Computed values

Crystal & Case & Theory & Remark & Diffusion barrier [eV] \\
\hline
excess boron atom in a-TaN & averaged over cells, excluding ZPE & RPBE on rescaled r²SCAN geometries & not checked against measurements; the glass itself settled at a site, which makes this unsure; a most stable site has a host atom moved to another place, and a lower one may have been missed; for H in metallic glasses such barriers are mostly above the measured ones; a learned potential made the glass & 3.06 \\
excess sulfur atom in a-Ti35Si22N43 & single supercell, highest transition state along the optimal percolating route, d(N) = 1.95 Å, d(Ti) = 2.35, 2.46, 2.48, 2.50, 2.93 Å, no ZPE & RPBE on rescaled r²SCAN geometries & not checked against measurements; the glass itself settled at a site, which makes this unsure; the glass itself settled at a saddle, which makes this unsure; a most stable site has a host atom moved to another place, and a lower one may have been missed; for H in metallic glasses such barriers are mostly above the measured ones; a learned potential made the glass & 2.76 \\
excess argon atom in a-TiSi & saddle point that sets the percolation threshold energy in one cell, nearby Ti at 2.28, 2.30 and 2.79 Å, not ZPE-corrected & DFT-r2SCAN & not checked against measurements; a site's energy may be too low, if the glass itself settled; a most stable site has a host atom moved to another place, and a lower one may have been missed; for H in metallic glasses such barriers are mostly above the measured ones; a learned potential made the glass & 3.14 \\
excess nitrogen atom in a-Ta50C25N25 & in one cell, at the highest saddle of the easiest endless path, with nearby atoms Ta 2.01, C 2.06, Ta 2.09, Ta 2.13 Å away, without zero-point energy & DFT-r2SCAN & not checked against measurements; a most stable site has a host atom moved to another place, and a lower one may have been missed; exchange with the host's own atoms wasn't searched, and may be easier; for H in metallic glasses such barriers are mostly above the measured ones; a learned potential made the glass & 3.26 \\
excess carbon atom in a-Ti47N33O20 & averaged over cells, excluding ZPE & DFT-r2SCAN & not checked against measurements; a site's energy may be too low, if the glass itself settled; a most stable site has a host atom moved to another place, and a lower one may have been missed; an unconverged hop may be higher; the chain of hops may not join up in DFT; for H in metallic glasses such barriers are mostly above the measured ones; a learned potential made the glass & 4.69 \\
an extra Cl atom in amorphous Ru72B28 & mean over cells, without zero-point energy & PBEsol on rescaled r²SCAN geometries & not checked against measurements; a most stable site has a host atom moved to another place, and a lower one may have been missed; one hop may have a higher saddle; leaves out a cell with no converged saddle; for H in metallic glasses such barriers are mostly above the measured ones; a learned potential made the glass & 2.53 \\
an extra C atom in amorphous TaN & mean over cells, without zero-point energy & PBEsol on rescaled r²SCAN geometries & not checked against measurements; a most stable site has a host atom moved to another place, and a lower one may have been missed; an unconverged hop may be higher; leaves out a cell with no converged saddle; for H in metallic glasses such barriers are mostly above the measured ones; a learned potential made the glass & 4.06 \\
an extra C atom in amorphous Ta4N5 & mean over cells, without zero-point energy & DFT-r2SCAN & not checked against measurements; a most stable site has a host atom moved to another place, and a lower one may have been missed; an unconverged hop may be higher; a cell of the glass isn't fully settled; the settled glass's own saddles weren't calculated, which makes the barrier unsure; for H in metallic glasses such barriers are mostly above the measured ones; a learned potential made the glass & 4.18 \\
excess chlorine atom in a-Ru37Ta37N26 & averaged over cells, excluding ZPE & RPBE on rescaled r²SCAN geometries & not checked against measurements; a most stable site has a host atom moved to another place, and a lower one may have been missed; an unconverged hop may be higher; a site's energy may be too low, if the glass itself settled; leaves out a cell with no converged saddle; for H in metallic glasses such barriers are mostly above the measured ones; a learned potential made the glass & 3.21 \\
an extra O atom in amorphous Ta50N32O18 & mean over cells, without zero-point energy & DFT-r2SCAN & not checked against measurements; the glass itself settled at a site, which makes this unsure; a most stable site has a host atom moved to another place, and a lower one may have been missed; the chain of hops may not join up in DFT; exchange with the host's own atoms wasn't searched, and may be easier; for H in metallic glasses such barriers are mostly above the measured ones; a learned potential made the glass & 2.47 \\
excess carbon atom in a-Ti42C17N41 & single periodic cell, highest barrier point of the easiest cell-spanning diffusion path, surrounded by C at 1.36 Å and three Ti at 2.00, 2.01, 2.22 Å, static energies without ZPE & DFT-r2SCAN & not checked against measurements; the glass itself settled at a saddle, which makes this unsure; a most stable site has a host atom moved to another place, and a lower one may have been missed; an unconverged hop may be higher; exchange with the host's own atoms wasn't searched, and may be easier; for H in metallic glasses such barriers are mostly above the measured ones; a learned potential made the glass & 3.58 \\
an extra F atom in amorphous TiN & mean over cells, without zero-point energy & RPBE on rescaled r²SCAN geometries & not checked against measurements; the glass itself settled at a site, which makes this unsure; a most stable site has a host atom moved to another place, and a lower one may have been missed; a cell of the glass isn't fully settled; the settled glass's own saddles weren't calculated, which makes the barrier unsure; for H in metallic glasses such barriers are mostly above the measured ones; a learned potential made the glass & 3.29 \\
an extra F atom in amorphous Ru80P20 & in one cell, at the highest saddle of the easiest endless path, with nearby atoms Ru 2.00, Ru 2.12, P 2.16 Å away, without zero-point energy & RPBE on rescaled r²SCAN geometries & not checked against measurements; a most stable site has a host atom moved to another place, and a lower one may have been missed; for H in metallic glasses such barriers are mostly above the measured ones; a learned potential made the glass & 1.82 \\
excess chlorine atom in a-Ti42Si8N50 & in one cell, at the highest saddle of the easiest endless path, with nearby atoms Ti 2.24, Ti 2.37, Si 2.44, Ti 2.47, N 2.57 Å away, without zero-point energy & RPBE on rescaled r²SCAN geometries & not checked against measurements; a most stable site has a host atom moved to another place, and a lower one may have been missed; for H in metallic glasses such barriers are mostly above the measured ones; a learned potential made the glass & 3.65 \\
an extra Br atom in amorphous Ti37Al27C36 & in one cell, at the highest saddle of the easiest endless path, with nearby atoms Al 2.44, Al 2.53, Ti 2.55, Ti 2.56, Ti 2.86, Ti 3.25 Å away, without zero-point energy & PBEsol on rescaled r²SCAN geometries & not checked against measurements; a site's energy may be too low, if the glass itself settled; a most stable site has a host atom moved to another place, and a lower one may have been missed; the chain of hops may not join up in DFT; for H in metallic glasses such barriers are mostly above the measured ones; a learned potential made the glass & 2.31 \\